Computed values

GGA-PBEsol run on Zr₂HfC₃ [P3̄m1] finished: density ρ = 8.751 g/cc, average nearest-neighbor distance ⟨dNN⟩ = 2.320 Å, cell parameter a = 3.287 Å, c lattice constant = 8.051 Å, mean distance d_avg of the 6 nearest atoms from the Hf site = 2.311 Å